Calculated properties

| crystal | space group | system | method | F adsorption energy (RPA) [eV] |
|---|---|---|---|---|
| Nb2SnB | P63/mmc | (0001) surface, sites: 1 | RPA, on RPBE's structures | -2.26 |
| tetragonal Zr2Cu(110) | - | sites: 1 | RPA, on RPBE's structures | -2.63 |
| Ca3Al2O6(001) | I4/mmm | sites: 1 | the study of adsorption in the RPA (on RPBE's orbitals and r2SCAN's structures) | 1.43 |
| MgHfO3 | R-3 | (0001) surface, sites: 1 | the study of adsorption in the RPA (on RPBE's orbitals and r2SCAN's structures) | 2.16 |
| Heusler Co2FeSi(110) | - | sites: 1 | RPA, on RPBE's structures | -0.21 |
| DyCu4Ag | F-43m | (111) surface, sites: 1 | RPA, on RPBE's structures | -1.91 |
| HfNiAl | P-62m | (0001) surface, sites: 1 | RPA, on RPBE's structures | -2.39 |
| Mn3Co4Si(114) | I4/mmm | sites: 1 | RPA, on RPBE's structures | -0.83 |
| HfAl2Ge(112) | I4/mmm | sites: 1 | RPA, on RPBE's structures | -1.48 |